Calculated properties

[HSE06 (partly with r2SCAN force constants) + T-matrix and Boltzmann transport] zinc-blende AlAs [F-43m], P on As's site, neutral (remark: the same calculation in r2SCAN missed its lab check): threshold defect concentration (lowering the lattice thermal conductivity at 300 K by 10%) = 1.4e+19 cm⁻³, threshold defect concentration (lowering the lattice thermal conductivity at 300 K by 50%) = 2.3e+20 cm⁻³
[PBEsol (partly with r2SCAN force constants) + T-matrix and Boltzmann transport] zinc-blende BP [F-43m, No. 216], F on the P site (F_{P}), +1 charge state, 1 unpaired spin, F displaced from the lattice site on relaxation, without phonon-carrier scattering (remark: the same calculation in r2SCAN missed its lab check on dopants that give free carriers; leaves out scattering by the defect's spin or reorientation; from a small supercell, whose images affect the defect strongly): threshold defect concentration (lowering the lattice thermal conductivity at 300 K by 10%) = 1.2e+18 cm⁻³, threshold defect concentration (lowering the lattice thermal conductivity at 300 K by 50%) = 2.1e+19 cm⁻³
[PBEsol (partly with r2SCAN force constants) + T-matrix and Boltzmann transport] diamond-cubic Ge [Fd-3m, No. 227], Mg in an interstitial position (Mg_{i}), defects of charge +2, ignoring scattering from mobile carriers (remark: the same calculation in r2SCAN missed its lab check on dopants that give free carriers; the host's gap nearly or wholly closes in this functional): threshold defect concentration (lowering the lattice thermal conductivity at 300 K by 10%) = 4.5e+19 cm⁻³
[r2SCAN + T-matrix and Boltzmann transport] β-Si3N4, As on the Si site (As_{Si}), q = +1, w/o free-carrier scattering, directional avg. (remark: this method missed its lab check on dopants that give free carriers; the defect's scattering is probably a little low; this method makes the pure crystal's conductivity far too high; a defect's relative effect may be much too large): threshold defect concentration (lowering the lattice thermal conductivity at 300 K by 10%) = 9.5e+18 cm⁻³, threshold defect concentration (lowering the lattice thermal conductivity at 300 K by 50%) = 1.4e+20 cm⁻³
[HSE06 (partly with r2SCAN force constants) + T-matrix and Boltzmann transport] wurtzite GaN [P6_3mc, No. 186], Zn on the Ga site (Zn_{Ga}), q = -1, w/o free-carrier scattering, directional avg. (remark: the same calculation in r2SCAN missed its lab check on dopants that give free carriers; the defect's scattering is probably a little low): threshold defect concentration (lowering the lattice thermal conductivity at 300 K by 10%) = 3.7e+19 cm⁻³, threshold defect concentration (lowering the lattice thermal conductivity at 300 K by 50%) = 7.3e+20 cm⁻³
[r2SCAN + T-matrix and Boltzmann transport] zinc-blende GeSi, In on the Si site (In_{Si}), ordered structure, -1 charge state, electron-phonon scattering neglected (remark: this method missed its lab check on dopants that give free carriers; the real, disordered material conducts heat much less well): threshold defect concentration (lowering the lattice thermal conductivity at 300 K by 10%) = 1.6e+18 cm⁻³, threshold defect concentration (lowering the lattice thermal conductivity at 300 K by 50%) = 4.1e+19 cm⁻³
[PBEsol (partly with r2SCAN force constants) + T-matrix and Boltzmann transport] 4H-SiC [P6_3mc, No. 186], Pb on the C site (Pb_{C}), 4H, C h-site, charge state 0, isotropic average (remark: the same calculation in r2SCAN missed its lab check; from a small supercell, whose images affect the defect strongly): threshold defect concentration (lowering the lattice thermal conductivity at 300 K by 10%) = 1.5e+18 cm⁻³, threshold defect concentration (lowering the lattice thermal conductivity at 300 K by 50%) = 2.7e+19 cm⁻³
[r2SCAN + T-matrix and Boltzmann transport] 2H-AlN, As on the N site (As_{N}), neutral defect, directionally averaged (remark: this method missed its lab check): threshold defect concentration (lowering the lattice thermal conductivity at 300 K by 10%) = 2.8e+18 cm⁻³, threshold defect concentration (lowering the lattice thermal conductivity at 300 K by 50%) = 5.3e+19 cm⁻³
[HSE06 (partly with r2SCAN force constants) + T-matrix and Boltzmann transport] periclase (MgO), Sn on the Mg site (Sn_{Mg}), defects of charge +2, ignoring scattering from mobile carriers (remark: the same calculation in r2SCAN missed its lab check on dopants that give free carriers; the defect's scattering is probably a little low): threshold defect concentration (lowering the lattice thermal conductivity at 300 K by 10%) = 2.2e+19 cm⁻³, threshold defect concentration (lowering the lattice thermal conductivity at 300 K by 50%) = 3.2e+20 cm⁻³
[PBEsol (partly with r2SCAN force constants) + T-matrix and Boltzmann transport] ZB InAs, P on the As site (P_{As}), charge-neutral (remark: the same calculation in r2SCAN missed its lab check; the host's gap nearly or wholly closes in this functional): threshold defect concentration (lowering the lattice thermal conductivity at 300 K by 10%) = 1e+20 cm⁻³
[PBEsol (partly with r2SCAN force constants) + T-matrix and Boltzmann transport] wurtzite InN [P6_3mc, No. 186], H on the N site (H_{N}), q = +2, w/o free-carrier scattering, directional avg. (remark: the same calculation in r2SCAN missed its lab check on dopants that give free carriers; the defect's scattering is probably a little low; the host's gap nearly or wholly closes in this functional; rough, as an atom is too loosely held to be harmonic): threshold defect concentration (lowering the lattice thermal conductivity at 300 K by 10%) = 2.3e+18 cm⁻³, threshold defect concentration (lowering the lattice thermal conductivity at 300 K by 50%) = 3.9e+19 cm⁻³
[r2SCAN + T-matrix and Boltzmann transport] ZnInGaO4 [R3m], Sc on In's site, ordered model, neutral, averaged over directions (remark: this method missed its lab check; the real, disordered material conducts heat much less well): threshold defect concentration (lowering the lattice thermal conductivity at 300 K by 10%) = 2.3e+20 cm⁻³